With HSE06, we obtain for Ge-site Na (Na_Ge) in cristobalite-like GeSe2 [I-42d] (remark: this charge state isn't settled) a nearest-neighbour Na–Se distance, charge state +3 of 2.89 Å, an off-center distance of the Na dopant, charge state +3 of 1.77 Å, a nearest-neighbour Na–Se distance, charge state +1 of 2.70 Å, an off-center distance of the Na dopant, charge state +1 of 1.92 Å, a nearest-neighbour Na–Se distance, charge state 0 of 2.71 Å and an off-center distance of the Na dopant, charge state 0 of 1.95 Å. With B2GP-PLYP-D3(BJ)//ωB97X-D3(BJ), we obtain for the gas-phase ion-pair formation e⁻ + CuCp(SMe2) → CuCp⁻ + Me2S⁺ + e⁻ (remark: not checked against measurements; a structure keeps a stray imaginary mode) a reaction threshold energy from thermochemistry at 0 K of 9.47 eV. Calculations on the reaction Si-Si + HCl → Si-Cl + H-Si of one molecule with one Si-Si bond in hydrogenated amorphous SiC with 42 atomic percent hydrogen (simulated as Si40C44H60) (at one 2.28 Å Si–Si bond selected for a low-lying TS, attacked centre linked to 2 C and 2 Si, leaving centre to 3 C and 1 Si with its back bonds at 103°, 112° and 117° to that bond) with transition-state theory on r2SCAN+rVV10 (remark: not checked against measurements; the glass is a bond-switching model; other bonds change too; may be several orders of magnitude too high; no tunnelling or back reaction) yield a log10 of the first-order rate constant in s⁻¹ at 25 °C for a molecule adjacent to the bond of -2.6 and a base-10 logarithm of the per-bond reaction rate in s⁻¹ under equilibrium with the gas phase (p = 1 bar, T = 25 °C) of -13.7. Calculations on the gas-phase dissociative electron attachment e⁻ + SiH2(OEt) → SiH(OEt) + H⁻ with B2GP-PLYP-D3(BJ)//ωB97X-D3(BJ) (remark: not checked against measurements) yield a reaction threshold energy from thermochemistry at 0 K of 1.80 eV. With PBEsol, we obtain for anatase TiO2 with 4 Al for Ti and 2 O vacancies in 12 formula units (one quasi-random cell, stress-free, space group P1, the ideal anatase cell's axes a ≤ b) (remark: not checked against measurements) a lattice parameter a of 3.499 Å, a b-axis lattice constant of 3.824 Å, a cell length c of 9.967 Å, a formula-unit volume of 33.12 Å^3 and a largest deviation of α, β or γ from 90° of 6.5 deg. Calculations on Hf(NEt2)4 adsorbed on Mo(110), with half a layer of O in threefold hollows (2×1) (coverage 0.55 per nm², reacted: split into HfC12H30N3 (on O) and C4H10N (on Mo), 1 Hf-N bond opened) with rev-vdW-DF2 (remark: not checked against measurements; other products may be lower) yield a reactive chemisorption energy, gas-phase reference (negative = exothermic) of -1.85 eV. Calculations on the reaction Ge2H6(g) → GeH3* + GeH3* (dissociative adsorption) at the two atoms of one dimer (bare Si and bare Si) on otherwise hydrogen-terminated silicon (001)-(2×1) with one carbon atom in the nearest equivalent top site not bonded to the reaction site (2.36 nm² surface cell) with transition-state theory on rev-vdW-DF2//r2SCAN+rVV10 (remark: r2SCAN+rVV10 missed its lab check on barriers; a lower path may exist) yield a log10(k/s⁻¹) from the adsorbed state at 800 °C of 10.9 and a log10(k/s⁻¹) from the adsorbed state at 1000 °C of 11.2. Calculations on an interstitial Li atom (Li_i) in β-Ga2O3 (defect charge of +1) with r2SCAN yield a ⟨q_Bader⟩ over 2 Ga atoms at 3.1 Å from the defect centre of 2.00 e, a ⟨q_Bader⟩ over 2 O atoms at 3.4 Å from the defect centre of -1.30 e and a ⟨q_Bader⟩ over 2 O atoms at 3.7 Å from the defect centre of -1.30 e.